Simulation summary

- gaseous W(O)Et2, name: diethyloxotungsten: ωB97M-V//ωB97X-D3(BJ) (remark: not checked against measurements; a ground state's spin is unsure) adiabatic ionization energy (the cation is rearranged) 6.46 eV
- gaseous GaH2(NMe2), name: (dimethylamido)dihydridogallium: CCSD(T)//ωB97X-D3(BJ) (remark: not checked against measurements) adiabatic ionization energy 8.02 eV
- gaseous Si(CF3)4, name: tetrakis(trifluoromethyl)silane: B2GP-PLYP-D3(BJ)//ωB97X-D3(BJ) (remark: not checked against measurements; the ion is at best metastable) adiabatic ionization energy 11.70 eV
- gaseous SiBrI2, name: bromodiiodosilyl radical: ωB97M-V//ωB97X-D3(BJ) adiabatic ionization energy 7.31 eV
- gaseous Co(CO)(NO)(PH3), name: carbonyl(nitrosyl)(phosphine)cobalt: CCSD(T)//ωB97X-D3(BJ) (remark: not checked against measurements) adiabatic ionization energy 7.00 eV, vertical electron affinity 0.77 eV, adiabatic electron affinity 1.24 eV, anion vertical detachment energy 1.74 eV
- gaseous C4H3N2 (SMILES [c]1cnccn1): ωB97M-V//ωB97X-D3(BJ) (remark: not checked against measurements) adiabatic ionization energy 8.01 eV
- gaseous (CH3)2NCHCH3: ωB97M-V//ωB97X-D3(BJ) (remark: not checked against measurements) adiabatic ionization energy 5.09 eV
- gaseous SnCl(PMe3), name: chloro(trimethylphosphine)tin: ωB97M-V//ωB97X-D3(BJ) (remark: not checked against measurements) adiabatic ionization energy 5.92 eV
- gaseous ReO3H, name: hydridotrioxorhenium: B2GP-PLYP-D3(BJ)//ωB97X-D3(BJ) (remark: not checked against measurements) adiabatic ionization energy (the cation is rearranged) 9.97 eV, vertical electron affinity 1.03 eV, adiabatic electron affinity 1.47 eV, anion vertical detachment energy 1.67 eV
- gaseous Mo(CO)2(N2), name: dicarbonyl(dinitrogen)molybdenum: ωB97M-V//ωB97X-D3(BJ) (remark: not checked against measurements; unsure, as CCSD(T) disagrees; a ground state's spin is unsure) adiabatic ionization energy 7.08 eV
- gaseous Ta(OMe), name: methoxotantalum: PBE0-D3(BJ)//ωB97X-D3(BJ) (remark: not checked against measurements; a ground state's spin is unsure) adiabatic ionization energy 6.34 eV
- gaseous GaI, name: gallium monoiodide: B2GP-PLYP-D3(BJ)//ωB97X-D3(BJ) (remark: not checked against measurements; the ion may have a lower form) adiabatic ionization energy 9.02 eV
- gaseous CFBr2, name: dibromofluoromethyl radical: B2GP-PLYP-D3(BJ)//ωB97X-D3(BJ) adiabatic ionization energy 7.97 eV
- gaseous CoCl2(AsH3), name: (arsine)dichlorocobalt: B2GP-PLYP-D3(BJ)//ωB97X-D3(BJ) (remark: not checked against measurements; a ground state's spin is unsure) adiabatic ionization energy 9.20 eV
- gaseous AgI, name: silver monoiodide: ωB97M-V//ωB97X-D3(BJ) (remark: not checked against measurements; includes a large, rough spin-orbit shift) adiabatic ionization energy 8.50 eV
- gaseous TaCl4(NHtBu), name: (tert-butylamido)tetrachlorotantalum: r²SCAN-D4//ωB97X-D3(BJ) (remark: not checked against measurements; the ion is at best metastable) adiabatic ionization energy 8.38 eV